DFT results

Task: estimate the HSE (33% exact exchange) defect energies in mass action result for SnS, doped with 10^19.95 cm⁻³ Na, grown at 700 °C with anion share 1.
Answer: log10 of the holes per cm³ 20.01, log10 of the compensating charge per cm³ 16.61 and supersaturation -0.112 eV

Task: estimate the VASP (PBEsol with hybrid band edges) result for GaSe grown in a hydrogen ambient (10^0 bar, 500 °C, anion share 1) with P at a doping level of 10^20.5 cm⁻³ and given a post-growth anneal at 500 °C.
Answer: log10 of the holes per cm³ 18.98, log10 of the compensating charge per cm³ 16 and supersaturation 0.433 eV

Q: What does VASP (PBEsol with hybrid band edges) give for a crystal of BAs grown at anion share 0.5 and a temperature of 900 °C, with beryllium doping of 10^19.15 per cm³?
A: The log10 of the holes per cm³ is 19.15, the acceptor level is 0.0474 eV and the supersaturation is -0.0338 eV.

Q: What does our DFT code (r2SCAN) give for a crystal of MoSe2 grown at anion share 0.85 and a temperature of 700 °C, with niobium doping of 10^20.3 per cm³?
A: The log10 of the holes per cm³ is 20.30, the acceptor level is 0.0840 eV and the supersaturation is -0.113 eV.